formula & case & theory & remark & result \\
\hline
Ti_4 cluster adsorbed on Ta(110) & most favorable adsorption geometry found, cluster unreacted with the surface & r2SCAN+rVV10 & this method missed its lab check & −E_form per atom of the adsorbed cluster, relative to isolated adatoms (positive = stable) 0.26 eV; adatom detachment energy (one atom, final state an isolated adatom) 0.40 eV; ΔE per atom relative to bulk metal 0.00 eV; Eb/n relative to isolated gas-phase atoms (positive = bound) 4.88 eV; fragmentation energy into adsorbed clusters of 2 and 2 atoms 0.63 eV \\
2-atom Cu cluster on CH3-terminated Si(111), with one CH3 per top-layer Si atom & most favorable adsorption geometry found, cluster unreacted with the surface & HSE06+D3(BJ)//r2SCAN+rVV10 & the same calculation in r2SCAN+rVV10 missed its lab check; an atom lies within the surface; may include a change of the surface itself; includes the cost of raising sunken adatoms to the surface & −E_form per atom of the adsorbed cluster, relative to isolated adatoms (positive = stable) -0.56 eV; adatom detachment energy (one atom, final state an isolated adatom) -1.12 eV \\
Sb_2 cluster adsorbed on W(110) & most favorable adsorption geometry found, cluster unreacted with the surface & RPBE & the same calculation in r2SCAN+rVV10 missed its lab check & −E_form per atom of the adsorbed cluster, relative to isolated adatoms (positive = stable) -0.11 eV; adatom detachment energy (one atom, final state an isolated adatom) -0.22 eV; Eb/n relative to isolated gas-phase atoms (positive = bound) 4.06 eV \\
W_2 cluster adsorbed on Rh(111) & most favorable adsorption geometry found, cluster unreacted with the surface & RPBE & the same calculation in r2SCAN+rVV10 missed its lab check & −E_form per atom of the adsorbed cluster, relative to isolated adatoms (positive = stable) -0.13 eV; adatom detachment energy (one atom, final state an isolated adatom) -0.27 eV; ΔE per atom relative to bulk metal 1.88 eV; Eb/n relative to isolated gas-phase atoms (positive = bound) 5.78 eV \\
Co_6 on clean TaC(100) & most favorable adsorption geometry found, cluster unreacted with the surface & RPBE & the same calculation in r2SCAN+rVV10 missed its lab check; a larger cell may hold a lower, longer shape; the program warned about an electronic state & −E_form per atom of the adsorbed cluster, relative to isolated adatoms (positive = stable) 0.89 eV; adatom detachment energy (one atom, final state an isolated adatom) 0.83 eV; ΔE per atom relative to bulk metal 0.80 eV; Eb/n relative to isolated gas-phase atoms (positive = bound) 3.55 eV; fragmentation energy into adsorbed clusters of 4 and 2 atoms 0.87 eV; fragmentation energy into adsorbed clusters of 3 and 3 atoms 1.22 eV \\
a 6-atom Ta cluster on Ru(0001) & lowest form found, unreacted with the surface & RPBE & the same calculation in r2SCAN+rVV10 missed its lab check; a larger cell may hold a lower, longer shape & −E_form per atom of the adsorbed cluster, relative to isolated adatoms (positive = stable) -0.13 eV; adatom detachment energy (one atom, final state an isolated adatom) -0.19 eV; ΔE per atom relative to bulk metal 0.39 eV; Eb/n relative to isolated gas-phase atoms (positive = bound) 7.09 eV; fragmentation energy into adsorbed clusters of 4 and 2 atoms -0.10 eV; fragmentation energy into adsorbed clusters of 3 and 3 atoms -0.29 eV \\
cluster of 5 Ti atoms on TiN(111) where the next N layer is replaced in full by O & most favorable adsorption geometry found, cluster unreacted with the surface & PBEsol & the same calculation in r2SCAN+rVV10 missed its lab check; rests on an intact structure that is metastable against reacting with the surface; its magnetic state differs between methods; an idealized termination & −E_form per atom of the adsorbed cluster, relative to isolated adatoms (positive = stable) -0.84 eV; adatom detachment energy (one atom, final state an isolated adatom) -1.20 eV; ΔE per atom relative to bulk metal 0.33 eV; Eb/n relative to isolated gas-phase atoms (positive = bound) 5.49 eV; fragmentation energy into adsorbed clusters of 3 and 2 atoms -1.22 eV \\
6-atom Mo cluster on β-Si3N4(10-10) with 4.5 NH2 and 4.5 NH per nm² & most favorable adsorption geometry found, cluster unreacted with the surface & HSE06+D3(BJ)//r2SCAN+rVV10 & the same calculation in r2SCAN+rVV10 missed its lab check; may include a change of the surface itself; rests on an intact structure that is metastable against reacting with the surface & −E_form per atom of the adsorbed cluster, relative to isolated adatoms (positive = stable) 2.35 eV; fragmentation energy into adsorbed clusters of 4 and 2 atoms 3.88 eV \\
a 5-atom Cu cluster on Si0.5Ge0.5(100)-(2×1), with one H on each dimer atom & lowest form found, unreacted with the surface & PBEsol & the same calculation in r2SCAN+rVV10 missed its lab check; an atom lies within the surface; includes the cost of raising sunken adatoms to the surface; rests on an intact structure that is metastable against reacting with the surface & −E_form per atom of the adsorbed cluster, relative to isolated adatoms (positive = stable) 0.54 eV; adatom detachment energy (one atom, final state an isolated adatom) 0.84 eV \\
a 4-atom Ru cluster on bare TiC(100) & lowest form found, unreacted with the surface & RPBE & the same calculation in r2SCAN+rVV10 missed its lab check; a much lower form may have been missed & −E_form per atom of the adsorbed cluster, relative to isolated adatoms (positive = stable) 0.97 eV; ΔE per atom relative to bulk metal 1.25 eV; Eb/n relative to isolated gas-phase atoms (positive = bound) 4.73 eV \\
2-atom tungsten cluster on the bare (001) face of β-Mo2N & most favorable adsorption geometry found, cluster unreacted with the surface & r2SCAN+rVV10 & this method missed its lab check; rests on an intact structure that is metastable against reacting with the surface; the slab's magnetism may be an artefact & −E_form per atom of the adsorbed cluster, relative to isolated adatoms (positive = stable) 0.34 eV; adatom detachment energy (one atom, final state an isolated adatom) 0.69 eV; ΔE per atom relative to bulk metal 2.69 eV; Eb/n relative to isolated gas-phase atoms (positive = bound) 5.66 eV \\
α-Al2O3(0001)-supported Zn_3 cluster (bare support) & most favorable adsorption geometry found, cluster unreacted with the surface & PBEsol & the same calculation in r2SCAN+rVV10 missed its lab check; the flat form isn't level & −E_form per atom of the adsorbed cluster, relative to isolated adatoms (positive = stable) 0.33 eV; ΔE per atom relative to bulk metal 0.97 eV; Eb/n relative to isolated gas-phase atoms (positive = bound) 0.61 eV \\
a 2-atom Ir cluster on bare GaN(10-10) & lowest form found, unreacted with the surface & HSE06+D3(BJ)//r2SCAN+rVV10 & the same calculation in r2SCAN+rVV10 missed its lab check & −E_form per atom of the adsorbed cluster, relative to isolated adatoms (positive = stable) 0.93 eV; adatom detachment energy (one atom, final state an isolated adatom) 1.87 eV; Eb/n relative to isolated gas-phase atoms (positive = bound) 4.49 eV \\
Co_4 on clean MgO(100) & most favorable adsorption geometry found, cluster unreacted with the surface & PBEsol & the same calculation in r2SCAN+rVV10 missed its lab check & −E_form per atom of the adsorbed cluster, relative to isolated adatoms (positive = stable) 1.81 eV; adatom detachment energy (one atom, final state an isolated adatom) 2.64 eV; ΔE per atom relative to bulk metal 2.46 eV; Eb/n relative to isolated gas-phase atoms (positive = bound) 3.36 eV; fragmentation energy into adsorbed clusters of 2 and 2 atoms 2.76 eV \\
Mo_6 cluster adsorbed on Al(111) & most favorable adsorption geometry found, cluster unreacted with the surface & PBEsol & the same calculation in r2SCAN+rVV10 missed its lab check; rests on an intact structure that is metastable against reacting with the surface & −E_form per atom of the adsorbed cluster, relative to isolated adatoms (positive = stable) 1.75 eV; adatom detachment energy (one atom, final state an isolated adatom) 2.49 eV; ΔE per atom relative to bulk metal 1.72 eV; Eb/n relative to isolated gas-phase atoms (positive = bound) 5.40 eV; fragmentation energy into adsorbed clusters of 4 and 2 atoms 2.39 eV; fragmentation energy into adsorbed clusters of 3 and 3 atoms 2.09 eV \\
Rh3 cluster on freestanding monolayer MoS2 with one in 16 top S atoms missing & most favorable adsorption geometry found, cluster unreacted with the surface & PBEsol & the same calculation in r2SCAN+rVV10 missed its lab check; each separated part has a vacancy of its own & −E_form per atom of the adsorbed cluster, relative to isolated adatoms (positive = stable) -0.21 eV; adatom detachment energy (one atom, final state an isolated adatom) 0.13 eV \\
Cu_4 on clean NiAl(110) & most favorable adsorption geometry found, cluster unreacted with the surface & RPBE & the same calculation in r2SCAN+rVV10 missed its lab check & −E_form per atom of the adsorbed cluster, relative to isolated adatoms (positive = stable) 0.11 eV; adatom detachment energy (one atom, final state an isolated adatom) 0.18 eV; ΔE per atom relative to bulk metal 0.34 eV; Eb/n relative to isolated gas-phase atoms (positive = bound) 2.70 eV; fragmentation energy into adsorbed clusters of 2 and 2 atoms 0.23 eV \\
Ta_6 cluster adsorbed on Ir(111) & most favorable adsorption geometry found, cluster unreacted with the surface & PBEsol & the same calculation in r2SCAN+rVV10 missed its lab check; a larger cell may hold a lower, longer shape & −E_form per atom of the adsorbed cluster, relative to isolated adatoms (positive = stable) -0.22 eV; adatom detachment energy (one atom, final state an isolated adatom) -0.02 eV; ΔE per atom relative to bulk metal 0.34 eV; Eb/n relative to isolated gas-phase atoms (positive = bound) 8.59 eV; fragmentation energy into adsorbed clusters of 3 and 3 atoms 0.81 eV \\
a 3-atom Pt cluster on Cu(100) & lowest form found, unreacted with the surface & PBEsol & the same calculation in r2SCAN+rVV10 missed its lab check & −E_form per atom of the adsorbed cluster, relative to isolated adatoms (positive = stable) 0.35 eV; adatom detachment energy (one atom, final state an isolated adatom) 0.76 eV; ΔE per atom relative to bulk metal 0.47 eV \\
clean Ta-terminated θ-TaN(0001) surface with an adsorbed Bi_3 cluster & most favorable adsorption geometry found, cluster unreacted with the surface & RPBE & the same calculation in r2SCAN+rVV10 missed its lab check & −E_form per atom of the adsorbed cluster, relative to isolated adatoms (positive = stable) -0.13 eV; adatom detachment energy (one atom, final state an isolated adatom) 0.01 eV; Eb/n relative to isolated gas-phase atoms (positive = bound) 3.93 eV \\
2-atom Mo nanocluster on the (101) face of α-cristobalite SiO2 carrying 2.4 Me3SiO groups/nm² and 2.4 OH groups/nm² & most favorable adsorption geometry found, cluster unreacted with the surface & PBEsol & the same calculation in r2SCAN+rVV10 missed its lab check; an atom lies within the surface; may include a change of the surface itself; rests on an intact structure that is metastable against reacting with the surface & −E_form per atom of the adsorbed cluster, relative to isolated adatoms (positive = stable) 2.45 eV; adatom detachment energy (one atom, final state an isolated adatom) 4.90 eV \\
Co_6 cluster adsorbed on Ag(111) & most favorable adsorption geometry found, cluster unreacted with the surface & r2SCAN+rVV10 & this method missed its lab check & −E_form per atom of the adsorbed cluster, relative to isolated adatoms (positive = stable) 0.77 eV; adatom detachment energy (one atom, final state an isolated adatom) 1.16 eV; Eb/n relative to isolated gas-phase atoms (positive = bound) 3.37 eV; fragmentation energy into adsorbed clusters of 4 and 2 atoms 1.75 eV; fragmentation energy into adsorbed clusters of 3 and 3 atoms 1.85 eV \\
supported Ni_6 cluster on bare WC(0001), W-terminated & most favorable adsorption geometry found, cluster unreacted with the surface & r2SCAN+rVV10 & this method missed its lab check; a larger cell may hold a lower, longer shape & −E_form per atom of the adsorbed cluster, relative to isolated adatoms (positive = stable) 0.27 eV; adatom detachment energy (one atom, final state an isolated adatom) 0.49 eV; ΔE per atom relative to bulk metal 0.02 eV; Eb/n relative to isolated gas-phase atoms (positive = bound) 4.82 eV; fragmentation energy into adsorbed clusters of 4 and 2 atoms 0.79 eV; fragmentation energy into adsorbed clusters of 3 and 3 atoms 0.60 eV \\
a 6-atom Ir cluster on bare rutile TiO2(110) & lowest form found, unreacted with the surface & r2SCAN+rVV10 & this method missed its lab check; depends on the slab's thickness & −E_form per atom of the adsorbed cluster, relative to isolated adatoms (positive = stable) 2.43 eV; adatom detachment energy (one atom, final state an isolated adatom) 2.98 eV; ΔE per atom relative to bulk metal 2.48 eV; Eb/n relative to isolated gas-phase atoms (positive = bound) 5.10 eV; fragmentation energy into adsorbed clusters of 4 and 2 atoms 3.28 eV; fragmentation energy into adsorbed clusters of 3 and 3 atoms 3.90 eV \\
supported Rh6 cluster on the bare (10-10) facet of ZnO in the wurtzite (B4) structure & most favorable adsorption geometry found, cluster unreacted with the surface & PBEsol & the same calculation in r2SCAN+rVV10 missed its lab check; rests on an intact structure that is metastable against reacting with the surface & −E_form per atom of the adsorbed cluster, relative to isolated adatoms (positive = stable) 1.88 eV; adatom detachment energy (one atom, final state an isolated adatom) 2.44 eV; ΔE per atom relative to bulk metal 2.04 eV; Eb/n relative to isolated gas-phase atoms (positive = bound) 4.63 eV; fragmentation energy into adsorbed clusters of 4 and 2 atoms 3.25 eV; fragmentation energy into adsorbed clusters of 3 and 3 atoms 3.17 eV \\
Nb_4 on monolayer h-BN & most favorable adsorption geometry found, cluster unreacted with the surface & rev-vdW-DF2 & the same calculation in r2SCAN+rVV10 missed its lab check & −E_form per atom of the adsorbed cluster, relative to isolated adatoms (positive = stable) 3.23 eV; adatom detachment energy (one atom, final state an isolated adatom) 3.44 eV; ΔE per atom relative to bulk metal 3.06 eV; fragmentation energy into adsorbed clusters of 2 and 2 atoms 4.25 eV \\
a 5-atom Ru cluster on bare α-MoO3(010) & lowest form found, unreacted with the surface & r2SCAN+rVV10 & this method missed its lab check; may include a change of the surface itself & −E_form per atom of the adsorbed cluster, relative to isolated adatoms (positive = stable) 0.67 eV; ΔE per atom relative to bulk metal 2.21 eV; Eb/n relative to isolated gas-phase atoms (positive = bound) 4.46 eV; fragmentation energy into adsorbed clusters of 3 and 2 atoms 0.22 eV \\
Rh_2 on clean RuO2(110) & most favorable adsorption geometry found, cluster unreacted with the surface & PBEsol & the same calculation in r2SCAN+rVV10 missed its lab check; includes a change of the slab's own moment; the slab's magnetism may be an artefact & −E_form per atom of the adsorbed cluster, relative to isolated adatoms (positive = stable) 0.58 eV; adatom detachment energy (one atom, final state an isolated adatom) 1.16 eV \\
6-atom Cu cluster on Ge(100)-(2×1):H with one H on each dimer atom & most favorable adsorption geometry found, cluster unreacted with the surface & PBEsol & the same calculation in r2SCAN+rVV10 missed its lab check; an atom lies within the surface; includes the cost of raising sunken adatoms to the surface; a larger cell may hold a lower, longer shape; rests on an intact structure that is metastable against reacting with the surface & −E_form per atom of the adsorbed cluster, relative to isolated adatoms (positive = stable) 0.70 eV; adatom detachment energy (one atom, final state an isolated adatom) 1.07 eV \\
Ti_4 on clean AlN(10-10) & most favorable adsorption geometry found, cluster unreacted with the surface & rev-vdW-DF2 & the same calculation in r2SCAN+rVV10 missed its lab check; the flat form isn't level & −E_form per atom of the adsorbed cluster, relative to isolated adatoms (positive = stable) 0.51 eV; adatom detachment energy (one atom, final state an isolated adatom) 0.74 eV; ΔE per atom relative to bulk metal 0.83 eV; Eb/n relative to isolated gas-phase atoms (positive = bound) 4.55 eV \\
adsorbed Ni2 cluster on the basal plane of monolayer 1T-HfS2 & most favorable adsorption geometry found, cluster unreacted with the surface & r2SCAN+rVV10 & this method missed its lab check & −E_form per atom of the adsorbed cluster, relative to isolated adatoms (positive = stable) -0.41 eV; adatom detachment energy (one atom, final state an isolated adatom) -0.81 eV; ΔE per atom relative to bulk metal 1.03 eV; Eb/n relative to isolated gas-phase atoms (positive = bound) 3.81 eV \\
supported Pt_2 cluster on a single layer of WS2 & most favorable adsorption geometry found, cluster unreacted with the surface & HSE06+D3(BJ)//r2SCAN+rVV10 & the same calculation in r2SCAN+rVV10 missed its lab check & −E_form per atom of the adsorbed cluster, relative to isolated adatoms (positive = stable) 0.21 eV; adatom detachment energy (one atom, final state an isolated adatom) 0.41 eV; Eb/n relative to isolated gas-phase atoms (positive = bound) 2.93 eV \\